1. KZnP (space group P6_3/mmc, no. 194): r²SCAN+rVV10 theoretical density 3.16 g/cc, ΔE vs. competing phases -103 meV/atom, cohesive energy per atom 2.63 eV per atom
2. Tc3Os (space group P63/mmc): r2SCAN theoretical density 14.21 g/cc, ΔE vs. competing phases -22 meV/atom, cohesive energy per atom 6.79 eV per atom, N(E_F) 0.85 per eV per atom